| Compound | Symmetry | System | Theory | Result |
|---|---|---|---|---|
| monoclinic Ca2VAsO7 | Cm | +0.5% uniaxial strain along [100] | mBEEF | energy difference ΔE with respect to the unstrained lattice 0.111 meV per atom; uniaxial normal stress (compression negative) 0.260 GPa |
| trigonal GaAl5PAs5 | P3m1 | - | DFT-PBEsol | polycrystalline shear wave velocity 3.252 km s⁻¹; θD from the mean sound velocity 382.4 K |